Computed values

monoclinic ZrO2 (space group P2_1/c, monoclinic), Ag_Zr, charge -2, spin 1/2, about C1 symmetry, nucleus: Zr with 7 O at 1.99 to 2.28 Å, 3.71 Å from the atom with the most spin / r²SCAN on HSE06 geometries (remark: hardly checked against measurements for such a metal; the isotropic part lacks core polarization; in a test radical the isotropic part was over 25% off the all-electron value) / anisotropic component (A∥ − A_iso)/2 of the ⁹¹Zr hyperfine tensor -1.39 MHz